Calculated properties

Within scalar-relativistic r2SCAN, an isolated pair of neutral Ne and Si atoms (lowest electronic state found, positive if the Si end is positive) is found to have a dipole moment at a separation of 0.8 Å of -3.69 D, a dipole moment at a separation of 0.9 Å of -3.95 D, a dipole moment at a separation of 1 Å of -4.06 D, a dipole moment at a separation of 1.1 Å of -4.05 D, a dipole moment at a separation of 1.2 Å of -3.93 D and a dipole moment at a separation of 1.3 Å of -3.73 D. Within ωB97M-V without VV10//ωB97X-D3(BJ), gaseous CH3F (name: fluoromethane) is found to have a dipole moment μ of 1.84 D and an orientationally averaged static electronic polarizability of 2.54 Å³. Within ωB97M-V without VV10//ωB97X-D3(BJ), gaseous RhH(PF3)4 (name: hydridotetrakis(trifluorophosphine)rhodium) is found to have a dipole moment μ of 0.41 D. gaseous Zr(CH2SiMe3)(NMe2)3 was studied in PBE0-D3(BJ), where its μ equals 2.12 D, its HOMO eigenvalue equals -6.04 eV, its calculated HOMO–LUMO gap equals 5.68 eV, its vibrational zero-point energy equals 997.6 kJ/mol, its molar entropy under standard conditions of pressure, 298 K equals 710 J/(mol K) and its harmonic vibrational frequency of the most intense IR band equals 2968 cm-1. Within PBE0-D3(BJ), gaseous BHEt2 is found to have a μ of 0.53 D, a HOMO eigenvalue of -8.21 eV, a calculated HOMO–LUMO gap of 7.55 eV, a vibrational zero-point energy of 372.7 kJ/mol, a molar entropy under standard conditions of pressure, 298 K of 349 J/(mol K) and a harmonic vibrational frequency of the most intense IR band of 2547 cm-1. Within ωB97X-D3(BJ), gaseous Si(CH3)3(OSiH2OSiH2OSiH2OCH3) is found to have a μ of 0.90 D. gaseous AsH2(SH) (name: (sulfanyl)arsine) was studied in ωB97M-V without VV10//ωB97X-D3(BJ), where its dipole moment μ equals 1.06 D. gaseous GeOF2 (name: difluorooxogermanium) was studied in ωB97M-V without VV10//ωB97X-D3(BJ), where its dipole moment μ equals 1.55 D. Within ωB97M-V without VV10//ωB97X-D3(BJ), gaseous SnH2(NMe2) (name: (dimethylamido)dihydridotin) is found to have a dipole moment μ of 1.05 D. gaseous SnO2 (name: tin dioxide) was studied in ωB97M-V without VV10//ωB97X-D3(BJ), where its dipole moment μ equals 0.01 D. gaseous SiEt (name: ethylsilicon) was studied in ωB97M-V without VV10//ωB97X-D3(BJ), where its dipole moment μ equals 1.13 D. gaseous AlI3 was studied in PBE0-D3(BJ), where its μ equals 0.00 D, its HOMO eigenvalue equals -7.75 eV, its calculated HOMO–LUMO gap equals 5.80 eV, its vibrational zero-point energy equals 7.8 kJ/mol, its molar entropy under standard conditions of pressure, 298 K equals 366 J/(mol K) and its harmonic vibrational frequency of the most intense IR band equals 433 cm-1. gaseous AlBr3(PMe3) (name: tribromo(trimethylphosphine)aluminium) was studied in ωB97M-V without VV10//ωB97X-D3(BJ), where its dipole moment μ equals 7.35 D. gaseous InHCl2 was studied in PBE0-D3(BJ), where its μ equals 2.55 D, its HOMO eigenvalue equals -8.94 eV, its calculated HOMO–LUMO gap equals 6.95 eV, its vibrational zero-point energy equals 21.4 kJ/mol, its molar entropy under standard conditions of pressure, 298 K equals 312 J/(mol K) and its harmonic vibrational frequency of the most intense IR band equals 360 cm-1. the zinc–krypton neutral-atom pair in isolation (lowest electronic state found, positive when Kr carries the partial positive charge) was studied in scalar-relativistic r2SCAN, where its dipole moment at a separation of 3.25 Å equals 0.60 D and its dipole moment at a separation of 3.5 Å equals 0.35 D. Within ωB97X-D3(BJ), gaseous Mo(NH2NH)(OH)Cl4 is found to have a μ of 4.06 D. gaseous NiCl2(C2H4) was studied in PBE0-D3(BJ), where its μ equals 3.80 D, its HOMO eigenvalue equals -8.07 eV, its calculated HOMO–LUMO gap equals 4.28 eV, its vibrational zero-point energy equals 146.5 kJ/mol, its molar entropy under standard conditions of pressure, 298 K equals 379 J/(mol K) and its harmonic vibrational frequency of the most intense IR band equals 472 cm-1. Within ωB97X-D3(BJ), gaseous Si(CH2CHCH2)(CH3)3 is found to have a μ of 0.63 D. Within scalar-relativistic r2SCAN, the sodium–argon neutral-atom pair in isolation (lowest electronic state found, positive when Ar carries the partial positive charge) is found to have a dipole moment at a separation of 1.5 Å of 2.46 D, a dipole moment at a separation of 1.6 Å of 2.64 D, a dipole moment at a separation of 1.8 Å of 2.86 D, a dipole moment at a separation of 2 Å of 2.91 D, a dipole moment at a separation of 2.2 Å of 2.81 D and a dipole moment at a separation of 2.4 Å of 2.59 D. Within ωB97X-D3(BJ), gaseous SiCl3OOH is found to have a μ of 1.54 D. Within rev-vdW-DF2, gaseous Sn(C5H11)2Cl2 (C5H11 has SMILES [CH2-]CCCC) (from the crystal with space group P212121, 4 formula units per primitive cell, an ordered model of a disordered crystal) is found to have a μ of 4.82 D, a mean bond length ⟨d(Sn–Cl)⟩ of 2.375 Å and a mean bond length ⟨d(Sn–C)⟩ of 2.171 Å. Within ωB97X-D3(BJ), gaseous cyclo[OSiH2OSiH2] is found to have a μ of 0.00 D. the tungsten–gold neutral-atom pair in isolation (lowest electronic state found, positive when Au carries the partial positive charge) was studied in scalar-relativistic r2SCAN, where its dipole moment at a separation of 0.45 Å equals -1.72 D, its dipole moment at a separation of 0.5 Å equals -1.95 D, its dipole moment at a separation of 0.6 Å equals -3.18 D, its dipole moment at a separation of 0.7 Å equals -2.15 D, its dipole moment at a separation of 0.8 Å equals -1.40 D and its dipole moment at a separation of 0.9 Å equals -1.13 D. gaseous Sn(NMe2)4 was studied in PBE0-D3(BJ), where its μ equals 0.00 D, its HOMO eigenvalue equals -5.77 eV, its calculated HOMO–LUMO gap equals 5.50 eV, its vibrational zero-point energy equals 857.6 kJ/mol, its molar entropy under standard conditions of pressure, 298 K equals 597 J/(mol K) and its harmonic vibrational frequency of the most intense IR band equals 2955 cm-1.